Simulation summary

With r2SCAN + one-dimensional multiphonon theory with HSE06 coupling, we obtain for Mn replacing Ga (Mn_Ga) in zinc-blende GaP (total magnetic moment 4 μB for q = 0 and 5 μB for q = -1) (remark: from an extrapolated curve; other routes probably dominate; such values missed their lab check badly, and real capture can be far faster) a direct multiphonon hole capture cross-section at 300 K, charge state -1 of 1.3e-14 cm².
With PBEsol, we obtain for the band of the Si-H stretch of SiH bonded to Ge and two Si (one mode per cell) at the reacting site after the step PH3(g) → PH2* + H* (at two bonded surface atoms (bare Ge and bare Ge)) on H-terminated Si(110) (apart from the reaction site) (simulation cell of 1.3 nm²) (remark: the product may have lower forms) an average length of the bonds undergoing the stretching vibration of 1.509 Å.
With transition-state theory on PBEsol with r2SCAN+rVV10's prefactor, we obtain for a single Au atom adsorbed on the Ag(111) surface at a biaxial tensile strain of 3% (remark: not checked against measurements; only a scale, as the barrier is under 3 kT) a Γ_hop per path in the easiest direction at 250 °C of 1.5e+11 s⁻¹ and a Γ_hop per path in the easiest direction at 400 °C of 2.4e+11 s⁻¹.
Calculations on solid Ga2(C7H10F6NO2)2(Me)4 (C7H10F6NO2 has SMILES COCCNCC([O-])(C(F)(F)F)C(F)(F)F) (hypothetical molecular crystal built by substitution into the In analogue's structure, P21/c, 2 f.u. per primitive cell) with PBE0-D4//rev-vdW-DF2 (remark: the same calculation in rev-vdW-DF2 missed its lab check on differences between like compounds; melting and decomposition are ignored; this method overstates metal-organics' vapor pressures, on average over tenfold; the molecule's bonds changed as the crystal relaxed, so its structure may be wrong; the molecule's bonding changes as it leaves the crystal) yield a log10 of the vapor pressure in Pa at 25 °C of 1.4, a log10 of the vapor pressure in Pa at 75 °C of 3.7, a log10 of the vapor pressure in Pa at 125 °C of 5.4 and a solid–vapour equilibrium temperature at 1 Torr of 312 K.
Calculations on the reaction P(SiH3)3(g) → P(SiH3)2* + SiH3* (dissociative adsorption; the two halves go to facing atoms of two dimer rows) at whichever two nearby dimer atoms give the lowest path (bare Ge and bare Ge) on clean germanium (001) surface with a 2×1 reconstruction (surface supercell of 2.56 nm²) with rev-vdW-DF2//r2SCAN+rVV10 (remark: not checked against measurements) yield a binding energy before reaction (negative if bound) of -1.25 eV, a product energy referenced to the separated reactants of -1.28 eV and an energy of the product at the best site found, relative to the separated reactants of -1.82 eV.
With r²SCAN, we obtain for the zirconium nitride ZrN (Fm-3m) (hydrostatic tensile loading) (remark: past the first instability in r2SCAN) a hydrostatic tensile stress at a mean linear strain of 20% of 43.3 GPa.
With PBEsol, we obtain for sigma-9 (114)[1-10] symmetric tilt grain boundary in bcc W containing N (0.85 nm² per solute atom) (remark: the same calculation in r2SCAN missed its lab check) an E_seg at the most stable segregation site, relative to an interstitial site in bulk W (negative if bound) of -2.53 eV.
With DD-r2SCAN, we obtain for Sb replacing Y (Sb_Y) in C-type Y2O3 (6-fold O-coordinated Y site, mean distance 2.28 Å, total magnetic moment 0 μB for q = 0 and 1 μB for q = -1, metastable configuration for q = -1) (remark: one charge is never the lowest (negative U); the carrier changes its orbital on the way; the host also self-traps holes; from an extrapolated curve; such barriers missed their lab check, and real ones can be far lower) an activation barrier for capture of a hole at charge -1, Marcus model of 1.48 eV.
With PBE0-D3(BJ)/SMD//B3LYP-D4, we obtain for HF-mediated Si–Ge bond scission in the SiGe model cluster Si(OH)F2-GeH3 in water (3 additional explicit water molecules, 1 M etchant, associative mechanism) (remark: this method missed its lab check; ωB97M-V's barriers for Ge and SiGe are far above those from measured etch rates) an overall free-energy barrier ΔG‡ (25 °C, largest climb from the reactants or any earlier minimum) of 74.8 kJ/mol and a decadic logarithm of the Eyring–Polanyi rate per bond in s⁻¹ at 25 °C with etchant at 1 mol dm⁻³ of -0.3.
With CCSD(T)//ωB97X-D3(BJ), we obtain for gaseous MoCpCl2 (name: dichloro(cyclopentadienyl)molybdenum) (remark: not checked against measurements) an IE_v of 7.57 eV, an adiabatic ionization energy (AIE) of 7.26 eV, a vertical first electron affinity of 1.61 eV, an adiabatic EA of 1.82 eV and a first VDE of the corresponding monoanion of 1.98 eV.
Calculations on a Ti atom (bonded to 4 Br, and to O of the surface) of intact adsorbed TiBr4 on α-cristobalite SiO2(101) with OSiMe3 and OH coverages of 2.4 and 2.4 nm⁻² (at a coverage of 0.61/nm²) with r2SCAN on r2SCAN+rVV10 geometries (remark: one of several forms of this termination) yield a ground-state partial charge on Ti from Bader analysis of 1.89 e.
With optB88-vdW//rev-vdW-DF2, we obtain for the reaction Ru(Me-amd)2(CO)2* → Ru(Me-amd)2(CO)* + CO* on Ru(10-15) precovered with 5.9 CO per nm² (1.69 nm² cell, Me-amd: N,N'-dimethylacetamidinate) (remark: the same calculation in rev-vdW-DF2 missed its lab check on clean surfaces' barriers; the saddle has no imaginary mode on a rigid slab) an energy barrier for the surface reaction from the adsorbed initial state of 0.42 eV and a transition-state energy relative to that on the clean surface, both referenced to the gas phase of 0.54 eV.
With PBEsol on rescaled r2SCAN geometries, we obtain for the I interstitial (I_i) in Mo (Im-3m) (HI and H2 partial pressures of 1 bar each, compound formation neglected) (remark: not checked against measurements; the small cell strains the interstitial, raising its energy) a log₁₀ solubility of I (I/host atomic ratio) at 100 °C of -145.6, a log₁₀ solubility of I (I/host atomic ratio) at 400 °C of -82.8 and a log₁₀ solubility of I (I/host atomic ratio) at 800 °C of -53.6.
With transition-state theory on PBEsol, we obtain for a single Ti adatom at an A step (with a square microfacet) of Pt(111) (remark: the same calculation in r2SCAN+rVV10 missed its lab check on barriers) a hop frequency per pathway along the bottom of the step at 25 °C of 0.0087 s⁻¹, a hop frequency per pathway along the bottom of the step at 100 °C of 8.3 s⁻¹, a hop frequency per pathway along the bottom of the step at 250 °C of 21000 s⁻¹ and a hop frequency per pathway along the bottom of the step at 400 °C of 1.6e+06 s⁻¹.
With RPBE+D4, we obtain for Mo self-diffusion along the coincidence interface of Mo(110) with two sheets of graphene (matched at 16:22 surface cells, rotated by 6.2°, graphene strained by -0.1% and -2.6%) (remark: the same calculation in r2SCAN missed its lab check; an idealized interface; its electronic state is unsure; its dispersion energy is unsure) a diffusion barrier of the Mo vacancy along [-111] of 1.63 eV, a diffusion barrier of the Mo vacancy along [1-12] of 1.63 eV, an Em of the Mo self-interstitial along [-111] of 1.05 eV and an Em of the Mo self-interstitial along [1-12] of 1.05 eV.
With HSE06, we obtain for Ba replacing Zr (Ba_Zr) in monoclinic ZrO2 (P21/c) (total magnetic moment 2 μB for q = +2 and 1 μB for q = +1) (remark: the same atoms are lower as another defect; such values missed their lab check) an effective vibrational energy ħΩ of the charge +2 state along the +2/+1 configuration coordinate of 32 meV, a ΔE_rel at q = +1, initial geometry q = +2 of 1.44 eV, a SHR in charge state +1, from the geometry of charge state +2 of 35 and an effective vibrational energy ħΩ of the charge +1 state along the +2/+1 configuration coordinate of 37 meV.